{"formula": "ordered YTe₀.₅S₀.₅", "sg": "No. 160", "xc": "LDA", "mean Fermi speed [10⁵ m/s]": 3.098}
{"formula": "Zr2AgAl", "sg": "P4/mmm", "case": "+1.5% uniaxial strain along [110]", "xc": "r2SCAN", "mean Fermi speed [10⁵ m/s]": 3.586, "ΔE vs. the undeformed cell [meV atom⁻¹]": 1.191, "uniaxial stress (tension positive) [GPa]": 1.516}
{"formula": "MoPt₂", "sg": "No. 139", "xc": "LDA", "mean Fermi speed [10⁵ m/s]": 2.303}
{"formula": "RhV₂W", "sg": "No. 123", "xc": "r2SCAN", "remark": "doubtful", "mean Fermi speed [10⁵ m/s]": 2.479}
{"formula": "HfZnIn2", "sg": "P4/mmm", "xc": "r2SCAN", "remark": "doubtful", "mean Fermi speed [10⁵ m/s]": 8.067}
{"formula": "AuNb", "sg": "No. 51", "xc": "HSE06", "remark": "doubtful", "mean Fermi speed [10⁵ m/s]": 5.219}
{"formula": "AlTaZn₂", "sg": "No. 123", "xc": "HSE06", "remark": "doubtful", "mean Fermi speed [10⁵ m/s]": 9.069}
{"formula": "IrLa₂Rh", "sg": "No. 225", "xc": "HSEsol+SOC", "remark": "doubtful", "mean Fermi speed [10⁵ m/s]": 4.490}
{"formula": "LaTiPd2", "sg": "P4/mmm", "case": "on the lattice of LaScPd2", "xc": "BEEF-vdW", "remark": "doubtful", "mean Fermi speed [10⁵ m/s]": 2.674}
{"formula": "In", "sg": "No. 166", "xc": "BEEF-vdW", "remark": "doubtful", "mean Fermi speed [10⁵ m/s]": 11.26}
{"formula": "MgTiZr₂", "sg": "No. 123", "xc": "WC", "remark": "doubtful", "mean Fermi speed [10⁵ m/s]": 2.823}
{"formula": "L12 Pt3Ag", "sg": "Pm-3m", "xc": "LDA", "mean Fermi speed [10⁵ m/s]": 4.426}
{"formula": "CrB-type SiZr", "case": "under biaxial strain of +2% in the (010) plane", "xc": "HISS", "remark": "doubtful", "mean Fermi speed [10⁵ m/s]": 5.084}
{"formula": "Sn2CuIn", "sg": "P4/mmm", "case": "on the lattice of Ag2CuIn", "xc": "LDA (VWN)", "remark": "doubtful", "mean Fermi speed [10⁵ m/s]": 11.39}
{"formula": "ordered Mg₀.₇₅Cd₀.₂₅", "sg": "No. 221", "xc": "MS-B86bl", "remark": "doubtful", "mean Fermi speed [10⁵ m/s]": 10.45}
{"formula": "SnZr", "sg": "No. 123", "xc": "PBEsol", "remark": "doubtful", "mean Fermi speed [10⁵ m/s]": 4.900}
{"formula": "W2RuAg", "sg": "Cmmm", "xc": "r2SCAN", "remark": "doubtful", "mean Fermi speed [10⁵ m/s]": 4.799}
{"formula": "ScHfCuZn", "sg": "P4mm", "xc": "LDA (VWN)", "remark": "doubtful", "mean Fermi speed [10⁵ m/s]": 1.930}
{"formula": "AgAu₂Zn", "sg": "No. 123", "xc": "r2SCAN", "remark": "doubtful", "mean Fermi speed [10⁵ m/s]": 11.21}
{"formula": "TiZr3", "sg": "Pmm2", "xc": "r2SCAN", "remark": "doubtful", "mean Fermi speed [10⁵ m/s]": 2.951}
{"formula": "CaSbSn₂", "sg": "No. 123", "case": "under biaxial strain of -1.5% in the (001) plane", "xc": "r2SCAN", "remark": "doubtful", "mean Fermi speed [10⁵ m/s]": 7.717, "ΔE vs. the undeformed cell [meV atom⁻¹]": 3.829}
{"formula": "LuSi", "sg": "No. 63", "xc": "MS-B86bl", "remark": "doubtful", "mean Fermi speed [10⁵ m/s]": 5.212}
{"formula": "Al₂ZnZr", "sg": "No. 123", "case": "cell parameters taken from ZrAuAl₂", "xc": "HSE06", "remark": "doubtful", "mean Fermi speed [10⁵ m/s]": 10.11}
{"formula": "Pb₂ZnZr", "sg": "No. 123", "case": "pressurized to 1.5 GPa", "xc": "MS2", "remark": "doubtful", "mean Fermi speed [10⁵ m/s]": 6.118}